First-principles data

Q: What does HSE06 ΔSCF give for an N atom (bonded to 2 Ga at 1.87 to 1.98 Å and 2 Al at 1.92 to 1.94 Å; 3.3 Å from the defect's centre; 4.1 Å into the Al0.25Ga0.75N from the interface at the Ga face (0001) of Al0.25Ga0.75N) at an N vacancy (charge +3; 4.0 Å into the Al0.25Ga0.75N from the interface at the Ga face (0001) of Al0.25Ga0.75N) in a stack of Al2O3 on (0001) Al0.25Ga0.75N (remark: atoms' shifts narrowly missed their lab check; one small model of the interface; the glass has partly ordered)?
A: The ΔE_B(N 1s) with respect to the mean E_B inside the Al0.25Ga0.75N without the defect is 1.34 eV.